r²SCAN ΔSCF run on 4H-SiC, vanadium at the Si position next to Ga at the Si position, 4H polytype, charge 0, on the Si site with 4 C at 1.89 to 1.90 Å and the Si site with 4 C at 1.88 to 1.89 Å, atom: V with 4 C at 1.87 to 1.94 Å, part of the defect (remark: such values missed their lab check, which had only other elements) finished: core-level V 2p binding-energy shift (relative to vanadium (V, which isn't a vacancy) on Si's site at charge +1) = -0.53 eV, initial-state part of the V 2p shift (relative to vanadium (V, which isn't a vacancy) on Si's site at charge +1) = -0.50 eV, final-state (screening) part of the V 2p shift (relative to vanadium (V, which isn't a vacancy) on Si's site at charge +1) = -0.03 eV